{"compound": "amorphous HfO2 with 6.7 OH/nm² after Mo(cht)(CO)3 → Mo(cht)(CO)2* + CO", "system": "reaction Mo(cht)(CO)2* + H2 → Mo(cht)(CO)(H2)* + CO (with further changes of bonds), simulation cell cross-section 1.19 nm²", "method": "optB88-vdW//r2SCAN+rVV10", "remark": "not checked against measurements; one patch of a glass that a learned potential made; other bonds change too; the precursor's own reaction is doubtful; the reference surface relaxed to a lower form; the surface rearranged as it relaxed", "reaction energy (from the separated reactants to the separated products) [eV]": 1.50, "desorption energy of the gaseous product [eV]": 0.06}